DFT results

Within ωB97X-D3(BJ), the homogeneous gas-phase protolytic reaction between Nb(NH$_2$)$_2$F$_3$ and NH$_3$ producing Nb(NH$_2$)$_3$F$_2$ and HF is found to have a ΔS$_{rxn}$ at 298 K and 1 bar of -10.6 J/(mol K) and a zero-point vibrational energy contribution to the heat of reaction of -4.2 kJ mol⁻¹.

Within PBEsol on r2SCAN geometries, In on Mo's site in MoC (space group P-6m2) (rich limits set by the pure elements or spontaneous vacancies, ignoring other compounds) (remark: not checked against measurements) is found to have an In impurity formation energy in the Mo-rich limit, referenced to bulk In of 5.23 eV and an In impurity formation energy in the C-rich limit, referenced to bulk In of 4.78 eV.

Hf(NMe2)4 adsorbed on 4H-SiC(000-1), with one H on each top C atom (associative (non-dissociative) adsorption at 1.02 nm⁻²) was studied in r2SCAN+rVV10, where its adsorbate net charge from Bader analysis equals 0.00 e and its adsorption-induced vacuum level shift equals -0.01 eV.

Ge on Sb's site in Al2SbAs (space group P-4m2) (an ordered alloy) was studied in r2SCAN+rVV10, where its germanium Bader net charge at a total defect charge of 0 equals -2.04 e and its germanium Bader net charge at a total defect charge of -1 equals -2.33 e.